Computed values

Mo3CrN4 (C2/m), +1.5% uniaxial strain along [0001] by r2SCAN+rVV10 -> density of states N(E) averaged over approximately E_F ± 0.4 eV 0.425 states/eV per atom, maximum local spin moment 2.025 μ_B